Q: What does HSE06 on r²SCAN geometries give for an In atom (bonded to 6 O; 3.39 Å from the defect) at an O vacancy holding one H (charge -1; as H on metal; the missing O was bonded to 3 In; nearest metals In at 2.0 Å, In at 2.2 Å, In at 2.3 Å, Ga at 3.2 Å and Zn at 3.6 Å) in a-InGaZnO4 (low density, 4.75 g/cc) (remark: such values missed their lab check, which had only other elements; a learned potential made the glass; it may ionize in a larger cell; metals trap two of the electrons, and in HSE06 such forms are almost never as stable as charge +1)?
A: The nuclear quadrupole interaction constant C_Q(¹¹⁵In) is -260 MHz.